First-principles data

Formula  Case  Method  Remark  Shortest Si–H bond length [Å]  max. Si-H bond distance [Å]  Interatomic distance between bonded Si and N atoms [Å]  Shortest Si–Cu bond length to the surface [Å]  Largest Si(adsorbate)–Cu(surface) bond distance [Å]  Height along the surface normal, measured from the adsorbate-free slab's topmost heavy atom [Å]
bare Cu(100) slab  Si atom (in C6H16NSi; bonded to 2 H and N, and to 4 Cu of the surface) of reacted SiH3(NiPr2) (split into C6H16NSi (on Cu) and H (on Cu)), 0.99 nm⁻² coverage  r2SCAN+rVV10  other products may be lower  1.62  1.65  1.71  2.39  2.43  1.6